DFT results

TASK run on Ga vacancy with added 2 H near the interface of Si3N4 on the polar faces of Al0.25Ga0.75N, cation-polar (0001) Al0.25Ga0.75N/Si3N4 interface #1, site 3.2 Å into Al0.25Ga0.75N (remark: one site in one model; shallow levels aren't counted) finished: stable charge with the Fermi level at the VBM of Al0.25Ga0.75N = 0.00 e, stable charge with the Fermi level at the CBM of Al0.25Ga0.75N = -1 e
DFT-r2SCAN run on vacant O site near the interface of SiO2 on both polar faces of Al0.25Ga0.75N, within amorphous SiO2, 2.6 Å from interface 1 (Al0.25Ga0.75N (0001), metal face, against SiO2), 2 Si neighbours at the site (remark: one site in one model; shallow levels aren't counted) finished: stable charge with the Fermi level at the VBM of Al0.25Ga0.75N = 2 e, stable charge with the Fermi level at the CBM of Al0.25Ga0.75N = 0.00 e